Simulation summary

A (0001)-oriented surface of hexagonal molybdenum phosphide was studied in RPBE, where its hydrogen adsorption energy calculated with the RPBE functional equals -0.49 eV.
Within r2SCAN, Ba3(BO3)(PO4) (P63mc) is found to have a density of 4.83 g cm⁻³, a formation energy ΔE_cp relative to the most competing phases of 29 meV/atom and a cohesive energy of 6.01 eV/atom. In experiments on it, the density is 4.883 g/cm³ (hexagonal, calculated from X-ray cell).
Within r2SCAN, FeMo17N36 (Cm) is found to have an E_f of -0.33 eV/atom.
A (103)-oriented surface of In4CuLi (I4/mcm) was studied in r2SCAN, where its surface energy per unit area equals 0.55 J m⁻².